1. YGe2 (space group I41/amd): mBEEF (remark: doubtful: it includes the strain energy of another functional's geometry) enthalpy of formation -0.56 eV atom⁻¹
2. TiTaV<sub>2</sub>Ge<sub>2</sub> (space group P4mm): RPA@r2SCAN enthalpy of formation -0.52 eV atom⁻¹